1. PbZrS3 [Pnma], element: S: r2SCAN, with a core hole site-averaged sulfur 2p3/2 XPS binding energy calculated with a core hole 160.29 eV, site-to-site spread in S 2p3/2 binding energy (max − min) 0.00 eV
2. Ag5Ba2YS6 [C2/m]: r2SCAN, with a core hole site-averaged sulfur 2p3/2 XPS binding energy calculated with a core hole 160.92 eV, site-to-site spread in S 2p3/2 binding energy (max − min) 0.24 eV